Calculated properties

InGaSTe (space group R3m); PET-MAD-S 1.6+D3(BJ) (machine-learned potential); Hill-averaged shear modulus G_H: 16.87 GPa; polycrystalline Young's modulus (Hill): 42.63 GPa; elastic constant C11: 72.32 GPa; elastic constant C12: 23.14 GPa; elastic constant C13: 12.16 GPa; elastic constant C33: 42.84 GPa
LiCuAlGaSe4 (space group I-4); r²SCAN; Hill-averaged shear modulus G_H: 25.55 GPa; polycrystalline Young's modulus (Hill): 66.49 GPa; Γ-point frequency of the computational cell's topmost phonon branch: 390.4 cm⁻¹; enthalpy of mixing ΔH_mix from the I-42m end members LiCuAl2Se4 and LiCuGa2Se4: 0.983 meV per atom; Poisson's ratio (Voigt–Reuss–Hill average): 0.301; longitudinal sound speed in the polycrystalline material: 4.474 km/s
Zr3C2O (space group C2/m); SevenNet-0 (machine-learned potential); Hill-averaged shear modulus G_H: 103.3 GPa; polycrystalline Young's modulus (Hill): 267.0 GPa; Poisson's ratio (Voigt–Reuss–Hill average): 0.293; longitudinal sound speed in the polycrystalline material: 7.243 km/s; transverse sound velocity v_t of the polycrystalline aggregate: 3.920 km/s; Debye temperature from elastic constants: 555.0 K
Sc2C3N6 (space group R32); PET-OMAD-S (machine-learned potential); Hill-averaged shear modulus G_H: 34.34 GPa; polycrystalline Young's modulus (Hill): 91.61 GPa; elastic constant C11: 99.69 GPa; elastic constant C12: 52.36 GPa; elastic constant C13: 85.89 GPa; elastic constant C33: 328.4 GPa